crystal, system, theory, remark, TS energy relative to separated reactants [eV], activation energy from the adsorbed state [eV], "reaction energy before product desorption, relative to the separated reactants [eV]"
a-SiO₂ (4.1 OH/nm²), "reaction O-[C3H9Si]* + MoO2Cl2 → O-MoOCl2(O[C3H9Si])* at a full inhibitor layer of (diethylamino)trimethylsilane (bound by SiMe3(NEt2) + H* → SiC3H9* + C4H11N; 2.8 per nm²), 1.45 nm² surface unit cell", HSE06-D3(BJ)//r2SCAN+rVV10, not checked against measurements; one patch of a glass that a learned potential made; the slab has a lower form, 0.87, 1.48, -0.33